First-principles data

Ni2RhAu2Zn3Ga (I4mm)
functional: r²SCAN
formation energy per atom: -0.3 eV/atom

Lu$_{2}$Si$_{2}$O$_{7}$ (P2$_{1}$/c, monoclinic), F$_\text{O}$ defect
functional: the study of a defect (r²SCAN, against HSE06's band edges)
defect formation energy at mid-gap under the most favorable growth conditions: 0.30 eV

NaLa$_{12}$Sn$_{2}$VO$_{24}$ (R3, rhombohedral)
functional: r²SCAN
elastic shear modulus: 33 GPa
Young's modulus: 90 GPa

K2Cd3Te4 (C2/c), (310) surface
functional: r²SCAN+rVV10
surface energy γ: 0.4 J m⁻²